Relaxed structures from a DFT study of interstitial H near the interface of Al2O3 on 4H-SiC(0001)

They can include metastable forms and reference structures, such as a clean host or a free molecule. Learned potentials proposed many of the starting structures, and made any amorphous part.

A periodic cell (Al50C75H5O81Si75, net moment 1 μB), relaxed in r2SCAN:
286
Lattice="11.0974 0 0 -0.4268 11.0892 0 0.2194 0.2714 24.2736" pbc="T T T"
C 8.173 0.771 0.127
C 4.283 4.355 0.116
C 10.319 3.053 0.225
C 7.313 3.713 0.206
Si 4.748 6.104 0.236
C 6.494 6.625 0.154
C 0.449 8.169 0.222
C 5.654 9.626 0.206
C 2.561 10.484 0.23
C 0.045 0.067 0.294
C 5.181 1.481 0.323
C 8.685 8.879 0.275
C 2.209 2.33 0.377
C 1.268 5.197 0.389
C 9.448 5.95 0.438
C 3.456 7.296 0.52
Si 3.901 9.112 0.591
Si 6.491 0.226 0.83
Si 8.604 2.484 0.792
Si 5.624 3.22 0.842
Si 6.883 8.398 0.791
Si 0.454 1.815 0.89
Si 7.72 5.408 0.898
Si 1.69 6.954 0.89
Si 0.875 9.878 0.871
Si 8.991 10.657 0.864
Si 3.487 1.044 0.961
Si 2.625 4.041 1.009
Si 9.915 7.669 1.003
Si 10.687 4.704 1.066
H 4.524 6.312 1.964
C 6.464 0.279 2.745
C 8.592 2.499 2.732
C 6.896 8.403 2.725
C 3.876 9.178 2.709
C 3.462 1.042 2.814
C 0.484 1.784 2.785
C 5.595 3.254 2.753
C 7.718 5.45 2.791
C 1.738 6.939 2.809
C 0.909 9.905 2.77
C 9.015 10.644 2.764
C 2.621 4.016 2.858
C 10.709 4.718 2.897
C 9.872 7.682 2.857
C 4.736 6.21 3.03
Si 1.753 0.535 3.416
Si 9.861 1.28 3.402
Si 6.884 2.001 3.377
Si 3.907 2.763 3.442
Si 8.989 4.211 3.441
Si 8.147 7.183 3.423
Si 5.167 7.994 3.416
Si 2.204 8.681 3.399
Si 10.297 9.42 3.423
Si 7.309 10.138 3.385
Si 4.324 10.865 3.383
Si 0.904 3.488 3.47
Si 6.039 4.949 3.456
Si 2.998 5.731 3.52
Si 0.046 6.459 3.482
C 1.755 0.537 5.31
C 9.864 1.284 5.305
C 6.876 2.013 5.289
C 3.897 2.762 5.33
C 0.908 3.49 5.347
C 9.001 4.228 5.331
C 6.026 4.969 5.339
C 8.149 7.191 5.32
C 5.173 7.954 5.323
C 2.185 8.669 5.314
C 10.295 9.421 5.314
C 7.307 10.142 5.292
C 4.317 10.889 5.295
C 3.019 5.718 5.383
C 0.048 6.454 5.358
Si 6.449 0.284 5.918
Si 3.466 1.027 5.932
Si 0.476 1.762 5.947
Si 8.575 2.504 5.94
Si 5.609 3.246 5.949
Si 9.859 7.695 5.946
Si 6.876 8.43 5.949
Si 3.889 9.173 5.946
Si 0.908 9.899 5.939
Si 9.008 10.646 5.93
Si 2.612 3.985 5.974
Si 10.715 4.724 5.961
Si 7.73 5.469 5.956
Si 4.747 6.22 5.957
Si 1.75 6.957 5.979
C 6.443 0.283 7.812
C 3.463 1.032 7.821
C 0.48 1.764 7.832
C 8.572 2.507 7.831
C 5.61 3.254 7.833
C 10.717 4.724 7.844
C 7.739 5.477 7.835
C 4.75 6.215 7.845
C 9.864 7.698 7.825
C 6.874 8.427 7.837
C 3.886 9.169 7.843
C 0.908 9.896 7.829
C 9.006 10.648 7.818
C 2.615 3.985 7.852
C 1.756 6.945 7.859
Si 5.175 1.525 8.444
Si 10.722 11.122 8.449
Si 8.139 0.777 8.453
Si 2.191 2.26 8.466
Si 10.284 2.99 8.454
Si 7.313 3.766 8.476
Si 4.328 4.485 8.465
Si 1.33 5.214 8.479
Si 9.442 5.978 8.467
Si 6.461 6.7 8.485
Si 3.465 7.444 8.481
Si 0.472 8.173 8.473
Si 8.578 8.924 8.463
Si 5.595 9.653 8.482
Si 2.608 10.404 8.471
C 5.175 1.541 10.317
C 10.272 2.979 10.337
C 9.46 5.994 10.338
C 8.574 8.931 10.341
C 10.726 11.11 10.334
C 8.118 0.773 10.352
C 2.196 2.269 10.376
C 7.323 3.788 10.391
C 4.328 4.48 10.359
C 1.33 5.198 10.381
C 6.468 6.694 10.373
C 3.457 7.437 10.38
C 0.483 8.159 10.368
C 5.584 9.647 10.393
C 2.608 10.417 10.378
Si 0.474 1.753 10.923
Si 8.555 2.494 10.915
Si 5.622 3.258 10.94
Si 8.997 10.65 10.928
Si 6.404 0.288 11.001
Si 3.486 1.057 10.978
Si 2.622 3.993 10.963
Si 10.694 4.72 10.961
Si 4.763 6.211 10.974
Si 1.75 6.912 10.984
Si 9.86 7.716 10.982
Si 6.875 8.416 11.024
Si 3.874 9.159 10.984
Si 0.905 9.879 10.97
Si 7.79 5.531 11.057
H 0.501 1.704 12.398
O 10.595 4.665 12.545
H 4.726 6.182 12.467
O 6.182 0.346 12.634
O 8.434 2.439 12.577
O 5.61 3.192 12.613
O 2.766 4.009 12.644
O 1.831 6.865 12.649
O 9.758 7.892 12.636
O 6.917 8.281 12.624
O 3.742 9.257 12.642
O 0.886 9.691 12.62
O 9.082 10.737 12.563
O 3.627 1.151 12.656
O 8.02 5.688 12.691
Al 4.249 10.841 13.503
Al 4.012 2.91 13.572
Al 8.129 7.429 13.577
Al 9.349 4.126 13.666
Al 2.023 8.494 13.685
Al 10.181 9.444 13.702
Al 9.569 1.058 13.766
Al 6.906 2.361 13.764
Al 2.55 5.439 13.928
O 10.323 2.636 14.149
O 10.486 11.133 14.435
O 7.963 1.035 14.618
O 5.125 1.942 14.644
O 7.734 3.774 14.604
O 8.72 8.913 14.627
O 2.723 10.158 14.637
O 3.94 4.419 14.721
O 2.875 7.103 14.735
O 0.49 8.77 14.794
O 2.035 1.694 14.899
Al 1.102 11.066 14.887
O 1.268 4.571 14.968
Al 0.707 2.822 15.062
O 9.758 5.255 15.051
O 7.62 6.835 15.25
O 5.152 10.471 15.159
Al 7.929 5.148 15.732
Al 6.687 11.193 15.794
Al 0.133 5.516 15.973
Al 3.831 9.62 16.09
Al 8.168 8.403 16.228
Al 4.723 1.381 16.259
Al 4.438 4.419 16.407
Al 2.853 7.174 16.49
O 10.958 2.408 16.642
O 0.986 6.902 16.648
Al 0.39 8.635 16.616
O 0.603 10.674 16.635
O 6.222 4.395 16.761
O 4.551 7.995 16.782
O 6.382 1.388 16.894
O 2.337 8.888 16.917
O 7.399 10.031 16.895
O 4.014 2.802 17.092
O 3.493 11.109 17.089
O 9.726 8.476 17.165
O 8.87 5.073 17.315
O 3.25 5.552 17.267
Al 0.226 0.947 17.543
O 0.319 4.729 17.631
Al 6.837 2.947 17.687
Al 10.013 3.586 17.743
O 7.32 7.47 17.713
Al 1.91 10.46 17.919
O 8.517 2.616 18.045
Al 5.646 7.785 18.158
O 1.825 1.141 18.367
Al 1.851 5.212 18.391
Al 8.67 6.496 18.351
Al 3.241 2.186 18.546
O 0.606 9.092 18.647
O 9.666 11.246 18.551
Al 7.14 10.304 18.682
O 5.537 9.498 18.809
Al 9.918 9.083 19.002
O 2.343 3.607 19.188
O 10.573 2.674 19.254
O 4.589 1.298 19.378
Al 9.123 1.476 19.391
O 6.186 3.452 19.357
O 5.379 6.424 19.431
O 9.863 7.239 19.41
O 7.356 0.806 19.524
O 2.67 10.114 19.474
Al 4.34 10.593 19.527
O 8.205 9.302 19.617
O 1.698 6.458 19.688
O 8.163 5.521 19.754
Al 1.788 8.391 19.843
Al 6.509 5.101 19.912
Al 0.971 2.88 20.089
Al 5.887 2.035 20.455
O 3.438 8.176 20.531
Al 9.462 6.28 20.909
Al 4.454 6.896 20.927
O 1.451 1.416 21.026
O 10.228 9.71 20.964
O 9.56 1.155 21.196
O 0.68 4.209 21.19
O 4.614 10.561 21.272
Al 1.49 5.838 21.44
Al 8.513 9.202 21.427
Al 11.107 0.298 21.491
O 1.417 8.997 21.546
O 4.365 2.601 21.561
O 3.425 5.545 21.619
O 11.022 6.841 21.74
O 8.328 7.404 21.682
O 7.163 2.315 21.798
O 6.475 5.126 21.75
O 5.738 7.813 21.774
Al 3.058 9.606 21.793
O 9.251 4.678 22.014
O 7.227 10.315 21.972
Al 2.917 1.528 22.094
Al 8.203 0.894 22.386
Al 7.661 3.926 22.508
Al 6.932 6.779 22.482
Al 0.011 8.521 22.543
Al 5.613 9.58 22.489
Al 3.899 4.068 22.571
Al 10.844 4.197 22.742
O 2.671 11.092 22.963
O 0.333 0.353 23.142
O 3.97 8.945 23.083
O 9.377 9.128 23.131
O 2.55 2.877 23.172
O 1.219 5.268 23.231
H 5.381 1.743 23.502
H 9.723 6.273 23.624

A periodic cell (Al50C75H5O81Si75, charge -1), relaxed in r2SCAN:
286
Lattice="11.0974 0 0 -0.4268 11.0892 0 0.2194 0.2714 24.2736" pbc="T T T"
C 8.18 0.773 0.121
C 4.234 4.418 0.13
C 10.334 3.06 0.222
C 7.347 3.703 0.166
C 6.499 6.698 0.177
C 0.44 8.186 0.211
C 5.582 9.63 0.179
C 0.059 0.075 0.296
C 5.181 1.536 0.327
C 3.447 7.482 0.289
C 8.686 8.903 0.261
C 2.59 10.46 0.293
C 2.207 2.314 0.382
C 1.28 5.222 0.383
C 9.431 5.955 0.435
Si 6.473 0.269 0.802
Si 8.609 2.502 0.773
Si 4.791 6.13 0.787
Si 6.894 8.4 0.775
Si 0.459 1.824 0.889
Si 5.623 3.343 0.867
Si 7.656 5.418 0.915
Si 1.715 6.997 0.867
Si 3.926 9.183 0.901
Si 0.874 9.879 0.885
Si 9.001 10.667 0.853
Si 3.505 1.067 0.979
Si 2.632 4.041 0.991
Si 9.906 7.67 0.985
Si 10.688 4.731 1.05
H 5.995 4.95 1.45
C 6.469 0.278 2.728
C 8.596 2.507 2.723
C 4.706 6.24 2.738
C 6.903 8.424 2.711
C 3.465 1.041 2.827
C 0.488 1.788 2.784
C 5.59 3.211 2.788
C 2.619 4.011 2.847
C 7.756 5.466 2.812
C 1.742 6.954 2.779
C 9.879 7.695 2.842
C 3.887 9.195 2.779
C 0.91 9.909 2.778
C 9.021 10.653 2.756
C 10.719 4.725 2.884
Si 6.011 4.977 3.324
Si 1.754 0.542 3.415
Si 9.863 1.291 3.391
Si 6.887 2.007 3.369
Si 3.91 2.767 3.441
Si 8.996 4.223 3.432
Si 3.041 5.751 3.42
Si 8.159 7.189 3.407
Si 5.178 7.938 3.363
Si 2.186 8.676 3.408
Si 10.297 9.425 3.414
Si 7.313 10.144 3.373
Si 4.341 10.899 3.409
Si 0.912 3.499 3.456
Si 0.055 6.464 3.457
C 1.759 0.542 5.309
C 9.87 1.288 5.298
C 6.887 2.015 5.285
C 3.896 2.764 5.327
C 0.911 3.497 5.338
C 9.007 4.23 5.324
C 6.019 4.984 5.276
C 3.04 5.728 5.318
C 0.056 6.459 5.339
C 8.157 7.202 5.306
C 5.179 7.941 5.279
C 2.189 8.675 5.308
C 10.299 9.426 5.308
C 7.311 10.15 5.281
C 4.327 10.896 5.303
Si 6.462 0.293 5.914
Si 3.47 1.037 5.927
Si 0.48 1.771 5.935
Si 8.581 2.509 5.929
Si 5.615 3.266 5.911
Si 2.62 4 5.941
Si 10.718 4.729 5.945
Si 7.72 5.472 5.915
Si 4.757 6.213 5.916
Si 1.764 6.951 5.946
Si 9.864 7.697 5.929
Si 6.879 8.43 5.921
Si 3.901 9.168 5.923
Si 0.91 9.905 5.931
Si 9.012 10.652 5.918
C 6.45 0.288 7.805
C 3.469 1.036 7.815
C 0.485 1.769 7.824
C 8.578 2.511 7.823
C 5.616 3.262 7.81
C 2.62 3.995 7.83
C 10.722 4.728 7.832
C 7.739 5.48 7.809
C 4.753 6.217 7.818
C 1.763 6.944 7.834
C 9.869 7.7 7.811
C 6.875 8.43 7.815
C 3.894 9.168 7.824
C 0.913 9.898 7.82
C 9.011 10.652 7.808
Si 8.145 0.782 8.441
Si 5.182 1.535 8.426
Si 2.197 2.269 8.45
Si 10.288 2.995 8.441
Si 4.333 4.49 8.442
Si 9.442 5.979 8.446
Si 8.581 8.925 8.443
Si 10.727 11.126 8.437
Si 7.316 3.771 8.456
Si 1.335 5.218 8.462
Si 6.463 6.701 8.458
Si 3.471 7.442 8.457
Si 0.478 8.171 8.454
Si 5.601 9.656 8.463
Si 2.615 10.406 8.455
C 8.123 0.776 10.341
C 5.181 1.546 10.303
C 10.276 2.981 10.326
C 4.332 4.483 10.343
C 9.461 5.995 10.321
C 8.577 8.932 10.325
C 10.731 11.111 10.325
C 2.202 2.274 10.364
C 7.326 3.791 10.377
C 1.334 5.2 10.37
C 6.47 6.696 10.351
C 3.46 7.437 10.361
C 0.487 8.158 10.352
C 5.589 9.649 10.375
C 2.614 10.417 10.364
Si 0.479 1.756 10.909
Si 8.558 2.497 10.901
Si 5.625 3.261 10.928
Si 10.696 4.723 10.947
Si 9 10.65 10.914
Si 6.409 0.29 10.984
Si 3.493 1.06 10.962
Si 2.629 3.998 10.952
Si 7.792 5.533 11.039
Si 4.767 6.213 10.954
Si 1.756 6.915 10.972
Si 9.861 7.717 10.966
Si 6.878 8.416 11.005
Si 3.881 9.159 10.965
Si 0.91 9.878 10.956
H 0.507 1.707 12.385
H 4.732 6.185 12.447
O 10.594 4.668 12.532
O 6.186 0.348 12.618
O 3.635 1.149 12.642
O 8.436 2.437 12.565
O 5.61 3.19 12.603
O 2.777 4.013 12.637
O 1.835 6.868 12.639
O 9.752 7.893 12.623
O 6.916 8.279 12.606
O 3.759 9.25 12.62
O 0.89 9.683 12.603
O 9.075 10.733 12.55
O 8.016 5.69 12.675
Al 4.253 10.827 13.482
Al 4.011 2.899 13.567
Al 8.123 7.426 13.564
Al 9.353 4.124 13.655
Al 2.012 8.489 13.68
Al 10.171 9.44 13.694
Al 9.569 1.056 13.75
Al 6.907 2.358 13.753
Al 2.555 5.429 13.931
O 10.325 2.633 14.135
O 10.49 11.133 14.408
O 7.966 1.028 14.609
O 5.138 1.942 14.64
O 7.738 3.77 14.593
O 8.703 8.911 14.62
O 2.719 10.151 14.6
O 3.937 4.396 14.734
O 2.882 7.09 14.731
O 0.473 8.761 14.778
O 2.041 1.701 14.87
Al 1.104 11.073 14.871
O 1.265 4.565 14.96
O 9.763 5.246 15.043
Al 0.706 2.817 15.052
O 5.164 10.448 15.131
O 7.619 6.822 15.238
Al 7.94 5.138 15.73
Al 6.689 11.179 15.78
Al 0.133 5.503 15.98
Al 3.832 9.615 16.066
Al 8.147 8.386 16.224
Al 4.743 1.389 16.255
Al 4.445 4.404 16.422
Al 2.843 7.168 16.491
O 10.962 2.397 16.629
O 0.977 6.897 16.628
Al 0.374 8.624 16.607
O 0.593 10.688 16.612
O 6.237 4.385 16.759
O 4.536 8.001 16.823
O 2.317 8.889 16.845
O 6.404 1.385 16.891
O 7.369 10.012 16.897
O 3.477 11.124 17.015
O 4.055 2.784 17.14
O 9.705 8.463 17.149
O 8.895 5.069 17.308
O 3.254 5.538 17.266
Al 0.238 0.954 17.566
O 0.348 4.709 17.633
Al 6.85 2.947 17.702
O 7.291 7.443 17.711
Al 10.041 3.574 17.753
Al 1.927 10.449 17.852
O 8.533 2.632 18.088
Al 5.628 7.773 18.212
O 1.855 1.107 18.368
Al 1.879 5.173 18.417
Al 8.647 6.479 18.357
O 9.659 11.225 18.532
Al 3.285 2.122 18.588
O 0.586 9.071 18.61
Al 7.125 10.305 18.684
O 5.543 9.479 18.881
Al 9.905 9.077 18.986
O 10.642 2.61 19.224
O 2.378 3.56 19.201
O 2.698 10.003 19.347
Al 9.149 1.456 19.4
O 6.153 3.459 19.357
O 9.837 7.231 19.41
O 7.378 0.804 19.534
O 4.609 1.182 19.465
O 5.355 6.454 19.51
O 8.187 9.287 19.604
O 8.137 5.503 19.75
O 1.69 6.442 19.673
Al 4.312 10.462 19.68
Al 1.783 8.422 19.835
Al 6.476 5.118 19.945
Al 1.015 2.834 20.117
Al 5.901 2.054 20.466
O 3.384 8.129 20.599
Al 9.448 6.278 20.917
O 10.208 9.708 20.921
O 1.518 1.354 21.027
Al 4.427 6.892 21.075
O 9.619 1.161 21.198
O 0.688 4.178 21.185
Al 1.514 5.812 21.428
Al 8.527 9.183 21.407
O 4.519 10.324 21.438
Al 11.155 0.257 21.491
O 1.369 9.086 21.522
O 4.4 2.546 21.592
O 3.417 5.46 21.575
O 11.037 6.843 21.726
O 8.302 7.394 21.689
O 7.204 2.331 21.77
O 6.465 5.151 21.771
O 5.748 7.887 21.817
O 9.27 4.684 21.987
O 7.276 10.356 21.959
Al 2.973 1.421 22.135
Al 3.032 9.32 22.053
Al 8.26 0.94 22.386
Al 7.674 3.95 22.505
Al 0.01 8.504 22.548
Al 5.763 9.591 22.493
Al 3.901 4.052 22.615
Al 6.901 6.798 22.555
Al 10.853 4.2 22.741
O 2.757 10.944 23.034
O 0.401 0.358 23.141
O 3.545 8.02 23.118
O 9.384 9.146 23.109
O 2.574 2.795 23.171
O 1.238 5.255 23.218
H 5.376 1.797 23.506
H 9.699 6.271 23.619

A periodic cell (Al50C75H5O81Si75, charge +1), relaxed in HSE06:
286
Lattice="11.0974 0 0 -0.4268 11.0892 0 0.2194 0.2714 24.2736" pbc="T T T"
C 8.169 0.774 0.126
C 4.27 4.387 0.125
C 10.32 3.062 0.223
C 7.309 3.721 0.205
C 6.494 6.628 0.178
C 3.41 7.495 0.216
C 0.428 8.187 0.214
C 5.576 9.604 0.177
C 0.051 0.068 0.291
C 5.166 1.494 0.318
Si 4.751 6.132 0.315
C 8.665 8.888 0.26
C 2.582 10.451 0.27
C 2.213 2.318 0.374
C 1.279 5.215 0.365
C 9.45 5.959 0.43
Si 6.479 0.245 0.81
Si 8.603 2.495 0.795
Si 5.616 3.236 0.84
Si 6.878 8.392 0.797
Si 0.452 1.819 0.889
Si 7.731 5.41 0.9
Si 1.685 6.987 0.872
Si 3.92 9.188 0.903
Si 0.866 9.877 0.892
Si 8.993 10.661 0.862
Si 3.482 1.048 0.989
Si 2.614 4.042 1.005
Si 9.904 7.68 0.997
Si 10.694 4.718 1.058
H 4.355 6.522 1.94
C 6.458 0.281 2.728
C 8.59 2.508 2.725
C 5.587 3.261 2.743
C 6.889 8.419 2.721
C 3.462 1.045 2.831
C 0.483 1.788 2.781
C 7.717 5.461 2.783
C 1.747 6.949 2.784
C 9.87 7.692 2.849
C 3.883 9.184 2.783
C 0.909 9.908 2.783
C 9.015 10.653 2.759
C 2.613 4.018 2.853
C 10.709 4.728 2.888
C 4.705 6.241 2.947
Si 1.746 0.542 3.428
Si 9.86 1.289 3.401
Si 6.884 2.013 3.369
Si 3.9 2.774 3.446
Si 8.988 4.219 3.437
Si 6.029 4.962 3.412
Si 8.151 7.193 3.419
Si 2.176 8.678 3.429
Si 10.292 9.428 3.428
Si 7.312 10.152 3.385
Si 4.332 10.901 3.422
Si 0.897 3.493 3.469
Si 2.981 5.731 3.514
Si 0.046 6.466 3.471
Si 5.19 7.994 3.453
C 1.751 0.545 5.312
C 9.861 1.293 5.298
C 6.871 2.023 5.274
C 3.892 2.771 5.325
C 0.903 3.499 5.341
C 8.996 4.238 5.319
C 6.009 4.99 5.298
C 0.048 6.464 5.344
C 8.146 7.203 5.307
C 5.173 7.959 5.326
C 2.183 8.675 5.319
C 10.292 9.43 5.311
C 7.303 10.154 5.283
C 4.317 10.899 5.306
C 3.017 5.728 5.369
Si 6.452 0.297 5.922
Si 3.46 1.04 5.937
Si 0.471 1.772 5.947
Si 8.571 2.514 5.933
Si 5.604 3.26 5.933
Si 7.722 5.48 5.938
Si 9.857 7.704 5.94
Si 6.88 8.441 5.949
Si 0.901 9.91 5.944
Si 9.006 10.657 5.928
Si 2.606 3.993 5.971
Si 10.711 4.733 5.954
Si 4.741 6.226 5.954
Si 1.745 6.961 5.979
Si 3.886 9.182 5.954
C 6.443 0.295 7.803
C 3.461 1.042 7.816
C 0.478 1.773 7.825
C 8.568 2.517 7.817
C 5.609 3.267 7.814
C 2.611 3.995 7.843
C 10.714 4.733 7.832
C 7.732 5.486 7.813
C 4.746 6.223 7.831
C 9.861 7.706 7.812
C 6.872 8.438 7.824
C 3.884 9.177 7.837
C 0.906 9.903 7.824
C 9.004 10.658 7.809
C 1.752 6.951 7.85
Si 8.138 0.788 8.447
Si 5.174 1.538 8.433
Si 10.28 2.999 8.443
Si 10.72 11.131 8.444
Si 2.189 2.27 8.463
Si 7.311 3.776 8.464
Si 4.325 4.493 8.455
Si 1.325 5.221 8.476
Si 9.437 5.986 8.453
Si 6.459 6.709 8.47
Si 3.461 7.451 8.473
Si 0.468 8.179 8.468
Si 8.577 8.933 8.453
Si 5.594 9.664 8.473
Si 2.605 10.414 8.468
C 8.116 0.782 10.34
C 5.175 1.552 10.301
C 10.269 2.986 10.318
C 4.329 4.488 10.343
C 9.456 6.003 10.321
C 6.464 6.705 10.348
C 8.572 8.939 10.325
C 10.726 11.117 10.322
C 2.196 2.279 10.367
C 7.323 3.8 10.374
C 1.326 5.204 10.375
C 3.454 7.444 10.364
C 0.48 8.165 10.355
C 5.583 9.655 10.373
C 2.607 10.427 10.367
Si 0.47 1.761 10.907
Si 8.554 2.504 10.903
Si 5.625 3.267 10.925
Si 10.684 4.725 10.946
Si 8.996 10.658 10.913
Si 6.401 0.295 10.985
Si 3.489 1.068 10.969
Si 2.625 4.003 10.955
Si 7.785 5.546 11.042
Si 4.763 6.22 10.954
Si 1.749 6.92 10.976
Si 9.855 7.724 10.968
Si 6.873 8.423 11.005
Si 3.874 9.167 10.966
Si 0.904 9.883 10.961
H 0.492 1.715 12.381
H 4.736 6.193 12.444
O 10.572 4.657 12.526
O 9.079 10.738 12.544
O 6.175 0.346 12.613
O 3.638 1.163 12.644
O 8.44 2.446 12.563
O 5.621 3.196 12.594
O 2.787 4.019 12.633
O 1.835 6.874 12.636
O 9.747 7.901 12.618
O 6.909 8.29 12.601
O 3.75 9.26 12.617
O 0.886 9.686 12.604
O 7.997 5.718 12.666
Al 4.244 10.834 13.477
Al 4.038 2.918 13.556
Al 8.115 7.431 13.553
Al 9.368 4.089 13.667
Al 2.015 8.488 13.675
Al 10.167 9.437 13.689
Al 9.569 1.041 13.754
Al 6.913 2.365 13.754
Al 2.557 5.421 13.934
O 10.334 2.61 14.14
O 10.477 11.115 14.418
O 7.963 1.03 14.602
O 5.153 1.966 14.638
O 7.749 3.772 14.59
O 8.7 8.912 14.613
O 2.72 10.138 14.606
O 3.941 4.399 14.727
O 2.879 7.084 14.726
O 0.482 8.774 14.777
O 2.024 1.661 14.896
Al 1.089 11.038 14.874
O 1.274 4.542 14.96
Al 0.712 2.793 15.061
O 9.778 5.215 15.054
O 5.139 10.491 15.148
O 7.643 6.823 15.24
Al 7.97 5.141 15.715
Al 6.69 11.185 15.776
Al 0.151 5.483 15.976
Al 3.817 9.62 16.068
Al 4.748 1.365 16.236
Al 8.159 8.385 16.211
Al 4.448 4.388 16.411
Al 2.845 7.161 16.48
O 10.96 2.391 16.642
O 0.98 6.887 16.623
Al 0.383 8.616 16.596
O 0.587 10.669 16.625
O 6.231 4.379 16.76
O 4.534 8.011 16.814
O 6.406 1.377 16.895
O 2.315 8.879 16.862
O 7.372 10.015 16.892
O 3.472 11.12 17.042
O 4.057 2.767 17.126
O 9.712 8.457 17.147
O 8.89 5.062 17.315
O 3.261 5.534 17.264
Al 0.236 0.939 17.555
O 0.349 4.702 17.637
Al 6.857 2.946 17.675
Al 10.04 3.568 17.749
O 7.306 7.453 17.712
Al 1.918 10.442 17.863
O 8.533 2.621 18.085
Al 5.641 7.784 18.179
Al 8.658 6.481 18.344
O 1.839 1.102 18.387
Al 1.885 5.163 18.402
O 9.663 11.227 18.545
Al 3.283 2.106 18.562
O 0.583 9.066 18.624
Al 7.133 10.314 18.673
O 5.557 9.477 18.885
Al 9.902 9.069 18.955
O 10.624 2.627 19.247
O 2.386 3.551 19.199
Al 9.156 1.463 19.395
O 6.179 3.45 19.354
O 9.835 7.242 19.409
O 2.688 10.007 19.368
O 4.61 1.183 19.469
O 5.383 6.45 19.495
O 7.372 0.809 19.558
O 8.207 9.317 19.611
Al 4.311 10.467 19.649
O 1.701 6.423 19.682
O 8.154 5.513 19.757
Al 1.782 8.408 19.821
Al 6.5 5.103 19.917
Al 1.019 2.827 20.101
Al 5.945 2.024 20.425
O 3.394 8.122 20.575
Al 9.452 6.287 20.901
Al 4.431 6.871 21.001
O 10.22 9.695 20.987
O 1.511 1.361 21.054
O 9.614 1.151 21.207
O 0.697 4.165 21.198
Al 1.501 5.807 21.418
Al 8.53 9.2 21.402
O 4.517 10.318 21.423
Al 11.151 0.266 21.5
O 1.373 9.058 21.509
O 4.41 2.528 21.6
O 3.435 5.466 21.604
O 11.025 6.829 21.737
O 8.303 7.411 21.675
O 7.203 2.328 21.792
O 6.474 5.139 21.763
O 5.704 7.842 21.88
O 9.255 4.692 22.016
Al 3.026 9.34 21.994
O 7.266 10.347 21.972
Al 2.979 1.418 22.126
Al 8.256 0.933 22.379
Al 7.671 3.941 22.505
Al 6.931 6.772 22.501
Al -0.01 8.525 22.52
Al 5.748 9.588 22.477
Al 3.908 4.015 22.57
Al 10.848 4.203 22.733
O 2.764 10.945 23.044
O 3.469 8.071 23.107
O 9.346 9.121 23.14
O 0.388 0.317 23.154
O 2.602 2.789 23.192
O 1.237 5.25 23.228
H 5.359 1.762 23.498
H 9.728 6.278 23.616
